DFT results

AuAlSn (space group P42/mmc), 1 + 1 superlattice / vdW-DF3-opt2 / electronic DOS in a window of about ±0.4 eV centered on the Fermi energy: 0.305 states/eV per atom
Hf-Co-Ni-Pd compound Hf4Co2NiPd (space group Pmm2), m/n superlattice, m = 1, n = 1 / PBEsol / electronic DOS in a window of about ±0.4 eV centered on the Fermi energy: 0.724 states/eV per atom